DFT results

* ordered GeSe0.5Te0.5 (P3m1), +0.75% axial strain in the [11-20] direction: GGA-PBEsol lattice parameter a 4.043 angstrom, c-axis lattice parameter 20.20 angstrom, mass density 6.099 g/cc, average nearest-neighbour interatomic distance 2.738 angstrom, minimum first-shell distance around Te 2.804 angstrom, longest Te–neighbour distance in the first coordination sphere 3.100 angstrom
* w-BN (P63mc), -1.2% uniaxial strain along [1-100]: GGA-PBE lattice parameter a 2.533 angstrom, c-axis lattice parameter 4.228 angstrom, mass density 3.484 g/cc, average nearest-neighbour interatomic distance 1.554 angstrom, minimum first-shell distance around B 1.554 angstrom, longest B–neighbour distance in the first coordination sphere 1.583 angstrom [experimental value: unstrained BN (wurtzite (B4), P63mc): a = 2.55, c = 4.215 Å (X-ray powder diffraction); unstrained BN (wurtzite, P63mc): density = 3.49 g/cm³ (296 K)]
* Si2CGe (Cm), (001)-plane biaxial strain: +1%: GGA-PBEsol lattice parameter a 13.06 angstrom, b lattice parameter 3.476 angstrom, c-axis lattice parameter 8.421 angstrom, mass density 3.830 g/cc, average nearest-neighbour interatomic distance 2.041 angstrom, minimum first-shell distance around Ge 2.304 angstrom
* ordered Si0.5Ge0.25Sn0.25 (Pmm2), +1% axial strain in the [001] direction: GGA-PBEsol lattice parameter a 4.043 angstrom, b lattice parameter 4.065 angstrom, c-axis lattice parameter 5.841 angstrom, mass density 4.281 g/cc, average nearest-neighbour interatomic distance 2.451 angstrom, minimum first-shell distance around Sn 2.569 angstrom